DFT results

Calculations on Mg2RhGe [R3m] with r²SCAN yield an average Bader charge of Mg of 1.53 e, an average Bader charge of Rh of -2.03 e and an average Bader charge of Ge of -1.03 e.
With r²SCAN, we obtain for SiO₂ [I-42d] an energy separation between the two highest valence bands of 0.00 eV.
With r²SCAN, we obtain for Ag₆In₂Al [C2/c] an EFG tensor eigenvalue Vzz for In of -5.02 ×10²¹ V/m², a (Vxx − Vyy)/Vzz at the In site of 0.29, an In quadrupolar coupling magnitude of 93.6 MHz, a highest pure quadrupole resonance frequency of indium of 15.5 MHz, an EFG tensor eigenvalue Vzz for Al of -1.14 ×10²¹ V/m² and a (Vxx − Vyy)/Vzz at the Al site of 0.77.
With r2SCAN+rVV10, we obtain for C₁₈H₁₂Br₅Fe₂N₆S₆ [R3] an elastic constant C15 of 3.5 GPa.
Calculations on Y₄Pt₅Cu [C2/m] with r²SCAN yield an average imaginary part of the interband relative permittivity (800–2500 nm) of 41.
Calculations on TlFeF₄ [C2/c] with HSE06 yield a calculated VBM–CBM gap of 3.6 eV.
Calculations on monoclinic ZnSiO₃ pyroxene with r2SCAN shifted to the HSE06 gap yield a direct optical absorption onset E_onset at 1 μm⁻¹ of 6.12 eV, a calculated offset of the absorption onset above the band gap of 0.57 eV, a direct optical absorption onset E_onset at 10 μm⁻¹ of 7.24 eV, an α at 589 nm (direct transitions only) of 0.00 per μm and a theoretical maximum power conversion efficiency of a 0.5 μm thick solar cell from direct absorption of 0.0 %.
With HSE06, we obtain for ScTi₄Se₈ [C2] a calculated minimum direct band gap of 0.76 eV.
With r²SCAN, we obtain for the 193Ir nuclear gamma resonance (NGR) spectrum of NbWIr₂ [Pmmm] an Ir IS vs. Ir metal of 0.92 mm/s.
With r²SCAN, we obtain for CaPd₄Zn₈ [I4/mmm] (remark: metallic, and in good metals electrons carry most of the heat) a bulk/shear modulus ratio of 3.04, a compressional wave velocity of 4.44 km s⁻¹, a transverse sound velocity of 2.12 km s⁻¹, an average speed of sound of 2.39 km s⁻¹, a Debye temperature (ΘD) of 283 K and a glass limit of κ_lat of 0.77 W/m·K.
Calculations on Zr5MnZn4 [P4/mmm] with r²SCAN yield an elastic constant C11 of 132 GPa, an elastic constant C12 of 96.9 GPa, an elastic constant C13 of 86.5 GPa, an elastic constant C33 of 126 GPa, an elastic constant C44 of 69.2 GPa and an elastic constant C66 of 70.8 GPa.
Calculations on RbHgAsSe3 [P21/m] with r2SCAN+rVV10 yield an arsenic 4p occupation number per atom of 2.7, a selenium 4p occupation number per atom of 4.7 and a band center ε_4p − E_VBM of occupied Se states of -2.06 eV.
With r²SCAN, we obtain for ZrCoPdZn [F-43m] a ratio of absorption cross-section to particle volume for a small sphere suspended in water at wavelengths of 400 to 700 nm of 15 μm²/μm³ and a ratio of absorption cross-section to particle volume for a small sphere suspended in water at wavelengths of 700 to 1350 nm of 6.0 μm²/μm³.
Calculations on La11Pd4Ag9 [Cmmm] with r²SCAN yield a silver 4d occupation number per atom of 9.7 and a centre of gravity of the occupied Ag 4d states with respect to the Fermi energy of -4.96 eV.
Calculations on C₁₀H₁₂Br₂O₂ [P-1] with HSE06 yield a calculated minimum direct band gap of 3.26 eV and a calculated band gap in the presence of spin-orbit coupling of 3.26 eV.
Calculations on HfOs₂ [P6₃/mmc] with r²SCAN yield a formation energy per atom of -0.4 eV atom⁻¹.